Simulation summary

formula  space group  case  theory  remark  result
Ti2WSi2  P4/mbm  -  r2SCAN+SOC  -  formation enthalpy -0.70 eV atom⁻¹
Cs2OsO2F4  C2/m  -  PBEsol  -  lowest ω_opt(Γ) (< 0 if imaginary) 51.25 cm⁻¹
CaCr2Se4  P2/m  -  r2SCAN+rVV10  -  theoretical maximum gap around the Fermi energy 0.687 eV; theoretical energy separation between the highest filled and lowest empty states 0.687 eV
ZrTiI4  -  Nb substituting for Zr in a sheet, 1 in 6  PBEsol  -  cell length a 3.682 Å; lattice parameter b 6.630 Å; thickness t measured between outermost atomic centres 4.210 Å; ⟨d⟩ from the doped site to its 8 NNs 2.884 Å; relative change in area per atom -0.472 %
Zr4AlC2Sb  P-6m2  neutral point defect Al_Zr (site 2 of 2), 32-atom simulation cell, with respect to the elemental phases  PBEsol  -  formation enthalpy 2.32 eV
LaPt3Cu2  P6/mmm  -  HISS  -  electronic density of states near the Fermi level (within about 0.4 eV) 0.353 states/eV per atom
(110)-oriented Pt8Pd surface  I4/mmm  17.6 Å thick  HSE06  -  electronic density of states near the Fermi level (within about 0.2 eV) 1.219 states/eV per atom
Rh2Zn  I4/mmm  point defect Al_Zn, 1 in every 9 substituted  PET-OMAD-S (machine-learned potential)  -  energy of substitution -1.16 eV
(100)-oriented strontium trisulfide surface  Aea2  10.1 Å thick  optB88-vdW  -  electron affinity 3.84 eV
BeTlCl3  C2/m  (110) surface, 13.6 Å film  PET-OMat-S (machine-learned potential)  -  γ_surf 0.07 J m-2
CrAl3  -  (0001) slab, about 9 Å thick, with indium in place of the outermost aluminum  HSE12s  doubtful  work function φ 3.82 eV
zirconium nitride iodide  P4/nmm  -  rev-vdW-DF2  -  average volume per atom 22.0 Å³ per atom
Ti2Fe4AlGa  Pmma  point defect Hf_Ti (14-fold site), 25% Hf doping  LDA  -  electronic density of states near the Fermi level (within about 0.4 eV) 0.995 states/eV per atom; near-EF spin polarization -39.75 %; total spin moment ms of the cell 5.908 μB; max. atomic spin moment ms 1.034 μB
(100)-oriented Y2Pd2Cu3 surface  C2/m  13.3 Å thick  r²SCAN  -  electronic density of states near the Fermi level (within about 0.2 eV) 0.480 states/eV per atom
Pd9GaSn2  P4/mmm  Zn substituting for Pd (site 4 of 4), 2.78% Zn  PBEsol  -  electronic density of states near the Fermi level (within about 0.4 eV) 0.483 states/eV per atom
In6AlP3As4  Cm  -  r²SCAN  -  cell length a 6.720 Å; lattice parameter b 3.904 Å; c lattice constant 22.82 Å
ordered Ta0.5Nb0.5P  Pc  neutral point defect Ta_P (site 2 of 2), supercell size: 32 atoms  r²SCAN  -  mean outward relaxation of the nearest neighbours around the defect 0.115 Å; maximum host-atom displacement 0.294 Å
scandium monogermanide  P21/m  -  PBEsol  -  compression modulus 98 GPa
(100)-oriented Ga2BN2P surface  Imm2  6.4 Å thick  PBEsol  -  γ_surf 1.22 J m-2
NbVW2  F-43m  -  HSE12  -  electronic density of states near the Fermi level (within about 0.4 eV) 0.672 states/eV per atom
LaFeCN  P4/nmm  Mn substituting for Fe, 1 in 8  HSE06  -  electronic density of states near the Fermi level (within about 0.4 eV) 0.262 states/eV per atom; near-EF spin polarization 25.21 %; total spin moment ms of the cell 17.82 μB; max. atomic spin moment ms 3.411 μB
(001)-oriented Y2GeAs surface  Cmcm  6.0 Å thick  PBEsol  -  electronic density of states near the Fermi level (within about 0.2 eV) 0.666 states/eV per atom
LaTaSi3  -  (11-20) slab, approximately 9 Å thick, indexed in the unit cell of the ordered structure  HISS  -  electronic density of states near the Fermi level (within about 0.2 eV) 0.570 states/eV per atom
Hf2IrAl8  P4/mmm  -  r²SCAN  -  electronic density of states near the Fermi level (within about 0.4 eV) 0.338 states/eV per atom